{"formula": "gas-phase reaction Al(NiPr2)3 → Al(NHiPr)(NiPr2)2 + propene", "xc": "r2SCAN-D4//PBE0-D3(BJ)", "remark": "not checked against measurements", "molar enthalpy of reaction, Δ_rH_m, at 298 K [kJ/mol]": 33.2}